Simulation summary

*CH$_{3}$CH$_{2}$I → *C$_{2}$H$_{5}$ + *I on C$_{6}$H$_{6}$*-precovered Mo(110), 1.7 C$_{6}$H$_{6}$* nm⁻², slab cell with a surface area of 1.75 nm² by harmonic transition-state theory on r²SCAN+rVV10//rev-vdW-DF2 (remark: the same calculation in rev-vdW-DF2 missed its lab check on clean surfaces' barriers; any barrier to entering the layer is left out; further bonds break past the saddle) → log10 of the reactive sticking probability at 300 °C, assuming no blocking by the layer 0.0
reaction N2H4* → 2 NH2* on Ru(0001) precovered with 2.9 tmm per nm², 1.02 nm² cell, tmm: trimethylenemethane by harmonic transition-state theory on RPBE//rev-vdW-DF2 (remark: any barrier to entering the layer is left out) → log10 of the reactive sticking probability at 300 °C, assuming no blocking by the layer -15.4